Calculated properties

stepped Nb(110) surface with a single Cu adatom at a close-packed step by r²SCAN+rVV10 (remark: this method missed its lab check on barriers; the slab's magnetism may be an artefact) => ΔE_ES for the hopping mechanism, E_TS(descent) − E_TS(terrace) 0.514 eV, Ehrlich-Schwoebel (ES) barrier, exchange mechanism, as descent saddle minus terrace saddle 0.574 eV